Computed values

compound; system; method; remark; defect-induced Ta 4f core-level binding-energy shift without final-state effects, for an individual atom 1.8 Å from the defect centre [eV]; defect-induced Al 2p core-level binding-energy shift without final-state effects, for an individual atom 1.9 Å from the defect centre [eV]; defect-induced Al 2p core-level binding-energy shift without final-state effects, for an individual atom 2.1 Å from the defect centre [eV]; defect-induced O 1s core-level binding-energy shift without final-state effects, for an individual atom 2.7 Å from the defect centre [eV]; defect-induced O 1s core-level binding-energy shift without final-state effects, for an individual atom 2.8 Å from the defect centre [eV]; defect-induced O 1s XPS binding energy shift in the initial-state approximation for the one atom of the lower-valued of 2 types located 2.9 Å from the center of the defect [eV]
sandwich of non-crystalline Al₂O₃ between TaN(001) slabs (oxygen content raised by 4.8 atoms per nm²); "C on O's site (2.1 Å into the amorphous Al2O3 from the electrode's outer plane; nearest its centre are C at 0.0 Å, Ta at 1.8 Å and Al at 1.9 Å) in a stack"; PBEsol on r2SCAN geometries; "atoms' shifts narrowly missed their lab check; one small model of the interface; the stack has a lower, rebuilt form"; -1.64; -0.71; -0.13; -0.33; -0.13; -0.01